Q: What does HSE give for an Ir_{In} center (6-fold site) in In3Ni2 in P-3m1 (1-in-18 replacement) (remark: doubtful)?
A: The substitution energy E_sub is 1.73 eV.